[r2SCAN molecular dynamics] Sb2Te3 (antimony(III) telluride), struck Sb lattice atom, tetradymite structure, bonded to 6 Te, 140-atom cell at 0 K, at r2SCAN+rVV10's lattice, kicked about 3° off the line of one of its bonds, towards that neighbour, 3° from pointing at a bonded neighbour, 54° from the c axis, on a line that passes 0.1 Å from the Te atom 3.0 Å ahead, one trajectory after a recoil of 14.3 eV: number of antimony vacancies remaining = 0.00, number of tellurium vacancies remaining = 1, number of displaced atoms remaining (interstitial, off-site or antisite) = 2, number of atoms that replaced another atom of the same element = 0.00, final PKA distance d_final from its starting site = 0.5 Å